First-principles data

(101) AlAgLa4 surface [P4/mmm], film thickness 10.9 Å | LDA | WF 2.79 eV
LaY4Al2 [R-3m], (10-11) surface, 9.0 Å film | PBEsol | WF 2.86 eV
(11-20) Nb4InC2Bi surface [P-6m2], film thickness 4.9 Å | r2SCAN | WF 3.92 eV
(110) SnCo4Sc5 surface [P4/mmm], film thickness 8.7 Å | r2SCAN (remark: doubtful) | WF 4.02 eV
MnPdP [P4/nmm], (100) surface, 5.4 Å film | HSE12s | WF 4.41 eV
Zr3Se, (110) film, about 8 Å thick | HSE06 | WF 3.19 eV
ThPd2Ge2, (100) film, about 8 Å thick, with Sn for the outermost Ge | SG4 | WF 4.10 eV
Cu6La2Sr, slab model of the (10-10) surface, ~13 Å slab cut parallel to {11-20} of the hexagonal parent structure, with Ni occupying the outermost Cu sites | PBEsol | WF 3.36 eV
IrAgGe2 [Pmn21], (100) surface, 3.7 Å film | PBEsol | WF 4.85 eV
TaRuFeAl [F-43m], (110) surface, 12.7 Å film | r2SCAN+rVV10 (remark: doubtful: the cells may be in different spin or electronic states, so their differences needn't come from the stated change) | WF 4.70 eV
(11-20) InZr4SiC2 surface [P-6m2], film thickness 8.3 Å | PBEsol | WF 3.00 eV
Mg2PdAu8 [C2/m], (110) surface, 11.6 Å film | mBEEF | WF 4.58 eV
(100) ZrY2P3 surface [I4/mmm], film thickness 9.7 Å | r2SCAN | WF 3.61 eV
(10-11) AlB2-type YB2 surface, film thickness 6.8 Å | LDA | WF 3.67 eV
Ca2YZn3, (110) film, about 8 Å thick, with Sr for the outermost Ca | r2SCAN | WF 3.10 eV
(100) Cr7V surface [I4/mmm], film thickness 10.0 Å | vdW-DF2 | WF 4.97 eV